triclinic C9H13N4NdO9 (P-1) was studied in r2SCAN+rVV10, where its n-type DOS effective mass equals 9.7 m₀, its electron effective density of states (Nc) at 300 K equals 7.6e+20 cm^-3, its E_CB2 − E_CB1 equals 0.21 eV, its m_h* equals 4.2 m₀, its valence-band density-of-states effective mass equals 7.3 m₀ and its valence band effective density of states N_v at 300 K equals 5e+20 cm^-3.
kuksite (Pb3Zn3(TeO6)(PO4)2) was studied in DFT (r2SCAN), where its n-type DOS effective mass equals 0.52 m₀, its electron effective density of states (Nc) at 300 K equals 9.3e+18 cm^-3, its E_CB2 − E_CB1 equals 1.13 eV, its m_h* equals 5.6 m₀, its valence-band density-of-states effective mass equals 7.6 m₀ and its valence band effective density of states N_v at 300 K equals 5.2e+20 cm^-3.
Within r2SCAN+U, trigonal Ba3NiRu2O9 (P-3m1) is found to have an n-type DOS effective mass of 8.6 m₀, an electron effective density of states (Nc) at 300 K of 6.3e+20 cm^-3, an energy separation to the next conduction band of the same spin of 0.03 eV, a m_h* of 4.9 m₀, a valence-band density-of-states effective mass of 11 m₀ and a valence band effective density of states N_v at 300 K of 9.6e+20 cm^-3.
Within DFT (r2SCAN), hexagonal Ba3Sc2TeO9 (P6_3mc) is found to have an n-type DOS effective mass of 0.97 m₀, an electron effective density of states (Nc) at 300 K of 2.4e+19 cm^-3, an E_CB2 − E_CB1 of 0.15 eV, a m_h* of 2.4 m₀, a valence-band density-of-states effective mass of 2.1 m₀ and a valence band effective density of states N_v at 300 K of 7.9e+19 cm^-3.